| Crystal | Space group | System | Theory | WF [eV] |
|---|---|---|---|---|
| YZrCu₂Ga₂ intermetallic | No. 187 | (112̄0) face, 6.4 Å film | optB88-vdW | 4.0 |